First-principles data

Formula & Symmetry & System & Functional & Remark & Result & expt. \\
\hline
monoclinic Na2CN2 & C2/m & - & LDA & - & hole effective mass (harmonic mean over directions) 2.721 m_e & - \\
Fe3Si & Fm-3m & -1.2% uniaxial strain along [001] & LDA (VWN) & - & electronic density of states near the Fermi level (within about 0.2 eV) 1.077 states/eV per atom; avg. Fermi velocity v_F 1.707 10⁵ m/s; spin polarisation near the Fermi level 32.01 %; maximum local spin moment 2.396 μB & unstrained Fe3Si (DO3, Fm-3m): ordered moment 2.3 μB (for Fe, B site, neutron diffraction) \\
C14H18Au2Cl4N2 & C2/m & +1.5% biaxial strain in the (001) plane & rVV10 & doubtful & average electron effective mass 1.19 m_e & - \\
orthorhombic VMoWReSe8 & Pmm2 & - & r²SCAN+D3(BJ) & - & cell volume per atom 20.0 Å3/atom & - \\